| formula | space group | system | theory | remark | result | experimental value |
|---|---|---|---|---|---|---|
| HfGe2Si3N8 | Pm | - | DFT (PBEsol) | - | one-third of the trace of the high-frequency dielectric tensor 5.190; zero-frequency electronic refractive index (directional average) 2.278 | - |
| Mg5ZnO6 | C2/m, #12 | N-on-O substitution (NO) (next to 5 Mg and 1 Zn), 1 in 12 | DFT (PBEsol) | doubtful: it includes the strain energy of another functional's geometry | ΔE_sub 5.38 eV | - |
| ScInN2 | R-3m, #166 | - | MACE-MPA-0 (machine-learned potential) | - | elastic constant C44 77.28 GPa | - |
| SrCo2As2 | I4/mmm | (101) surface, 3.8 Å film | AM05 | - | γ_surf 1.14 J/m2 | - |
| Zn2AsBr(11-20) surface | R3m, #160 | 6.1 Å film | PBE+D3 | - | ionization potential (IP) 5.33 eV | - |
| Pb2Si4C5Ge | Cm, #8 | - | PBE+D3(BJ) | doubtful: it includes the strain energy of another functional's geometry | E_f 0.50 eV/atom | - |
| zinc-blende ZnS | - | As-on-S substitution (AsS), 1 in 16 | DFT-LDA | doubtful | ΔE_sub 2.86 eV | - |
| HfZrSe2Te2 | P2/m, #10 | neutral Zr on the Hf site (ZrHf), 24-atom cell | optB88-vdW | - | DOS within ~0.4 eV of EF 0.235 states/eV per atom | - |
| Si3N4 | - | slab cut parallel to the (0001) plane, about 7 Å thick, with As for the outermost N | HSE06@PBE | - | calculated band gap 1.95 eV | - |
| lonsdaleite Ge(10-11) surface | - | 7.7 Å film, hydrogen-capped | hybrid DFT (HSE06) | - | calculated band gap 1.68 eV | - |
| wurtzite GaN | - | neutral Ga vacancy (VGa), 36-atom cell | DFT (PBEsol) | - | average outward relaxation of the first-neighbor shell around the defect 0.180 Å; largest displacement magnitude among host-lattice atoms 0.220 Å | - |
| rock-salt NaBr | Fm-3m, #225 | - | DFT (PBEsol) | - | aggregate compressional wave velocity VP 3.432 km/s; isotropic aggregate VS 1.946 km/s; θD from the mean sound velocity 217.8 K | longitudinal speed of sound = 3.355 km/s (rock salt, 295 K, Hill average of single-crystal elastic constants, ultrasonic pulse), transverse speed of sound = 1.912 km/s (rock salt, 300 K, Hill average of single-crystal elastic constants, ultrasonic pulse), Debye temperature = 225 K (rocksalt, calorimetric, low-temperature limit) |